Calculated properties

Q: What does r2SCAN ΔSCF on r2SCAN+rVV10 geometries give for an N atom (in C12H29N3Ta; bonded to 2 C and Ta, and to Ga of the surface) of the adsorbed product of the step O-H* + Ta(NtBu)(NEt2)3 → O-Ta(NtBu)(NEt2)2* + HNEt2 on am-InGaZnO₄ with a surface OH concentration of 6.9 per nm² (coverage 0.86 per nm²) (remark: not checked against measurements; one small patch, and a learned potential made the glass; the surface is metastable, as it has a lower form; the product may have lower forms)?
A: The N 1s XPS binding-energy shift relative to the N with 2 C neighbours and one Ta neighbour in gas-phase Ta(NtBu)(NEt2)3 is 0.46 eV, the initial-state part of the N 1s shift (relative to N bonded to 2 C and Ta in gaseous Ta(NtBu)(NEt2)3) is 1.32 eV and the final-state (screening) part of the N 1s shift (relative to N bonded to 2 C and Ta in gaseous Ta(NtBu)(NEt2)3) is -0.86 eV.

Task: estimate the RPBE ΔSCF on r2SCAN+rVV10 geometries result for an N atom (bonded to 2 C and Hf) of intact adsorbed HfCp(NMe2)3 on adsorbate-free Rh (111) facet (coverage 1.01 per nm²) (remark: not checked against measurements; partly dissociated, with a bond stretched by over 18%; the hole is probably overscreened in this small cell; a charge-transfer final state, so the main line may lie higher).
Answer: core-level N 1s binding-energy shift (relative to N bonded to 2 C and Hf in gaseous HfCp(NMe2)3, a mean over 3 such atoms, after adding the adsorbate-free surface's work function) 0.24 eV

Task: estimate the RPBE ΔSCF on r2SCAN+rVV10 geometries result for an N atom (bonded to C and N, and to Ta of the surface) of intact adsorbed benzotriazole on bare, distorted (100) surface of cubic TaN (coverage 0.65 per nm²) (remark: not checked against measurements; the thin slab distorts; the surface is metastable, as it has a lower form; the slab is probably too thin, so it may be 0.4 eV off).
Answer: core-level N 1s binding-energy shift (relative to N bonded to N and C in gaseous benzotriazole, after adding the adsorbate-free surface's work function) -3.06 eV

Task: estimate the r2SCAN ΔSCF on r2SCAN+rVV10 geometries result for an N atom (in C10H31N5Ta; bonded to H, 2 C and Ta) of reacted Ta(NMe2)5 (turned into C10H31N5Ta (with H from the slab, on O)) on amorphous SiO2 with 4.1 OH per nm² (coverage 0.69 per nm²) (remark: not checked against measurements; one small patch, and a learned potential made the glass; the surface is metastable, as it has a lower form; other products may be lower).
Answer: N 1s core-level shift vs. N bonded to 2 C and Ta in gas-phase Ta(NMe2)5, averaged over 5 such atoms 2.05 eV, initial state contribution to the N 1s XPS shift relative to N bonded to 2 C and Ta in Ta(NMe2)5 vapour, mean of 5 such atoms 2.04 eV and ΔE_FS, final-state part of the N 1s CLS referenced to N bound to 2 C and Ta in gaseous Ta(N(CH3)2)5, mean of 5 such atoms 0.01 eV

Q: What does PBEsol ΔSCF on r2SCAN geometries give for Zn on the Al site next to Ga on the Al site in AlN (charge -1, atom: N with 2 Al at 1.84 Å, 1 Ga at 1.91 Å and 1 Zn at 2.01 Å, 1.9 Å from the defect) (remark: such values missed their lab check)?
A: The N 1s core-level shift relative to the perfect crystal is -0.86 eV.

Q: What does PBEsol ΔSCF on HSE06 geometries give for an N atom (bonded to 2 Ga at 1.87 to 1.98 Å and 2 Al at 1.92 to 1.94 Å; 3.3 Å from the defect's centre; 4.1 Å into the Al0.25Ga0.75N from the interface at the Ga face (0001) of Al0.25Ga0.75N) at an N vacancy (charge +3; 4.0 Å into the Al0.25Ga0.75N from the interface at the Ga face (0001) of Al0.25Ga0.75N) in a stack of (0001) Al₀.₂₅Ga₀.₇₅N capped with Al₂O₃ (remark: atoms' shifts narrowly missed their lab check; one small model of the interface; the glass has partly ordered)?
A: The N 1s binding energy shift with respect to the same atom without the defect is 1.28 eV, the initial-state term of ΔE_B(N 1s) relative to the same atom in the defect-free model is 1.43 eV and the final-state contribution to the N 1s core-level shift relative to the same atom without the defect is -0.15 eV.

Task: estimate the r2SCAN ΔSCF on HSE06 geometries result for an N atom (bonded to 3 Si at 1.65 to 2.01 Å; 1.6 Å from the defect's centre; 3.7 Å into the amorphous Si3N4 from the interface at the N face (000-1) of Al0.25Ga0.75N) at an N vacancy (charge +1; 2.3 Å into the amorphous Si3N4 from the interface at the N face (000-1) of Al0.25Ga0.75N) in a stack of Al₀.₂₅Ga₀.₇₅N with Si₃N₄ films on its polar faces (remark: atoms' shifts narrowly missed their lab check; one small model of the interface; includes a wider rearrangement of the stack; a bond of the stack has broken; a lower structure may be missing; includes this model's interface dipole).
Answer: ΔBE(N 1s) vs. the interior average of defect-free Al₀.₂₅Ga₀.₇₅N -0.04 eV

Task: estimate the PBEsol ΔSCF on r2SCAN geometries result for N on the O site next to Hf on the Zr site in monoclinic O₂Zr (charge -1, on the O site with 4 Zr at 2.15 to 2.27 Å, atom: N with 3 Zr at 2.12 to 2.19 Å, 1 Hf at 2.18 Å and 4 O at 2.60 to 2.72 Å, part of the defect) (remark: such values missed their lab check).
Answer: N 1s core-level shift with respect to N_O in the -1 charge state -0.01 eV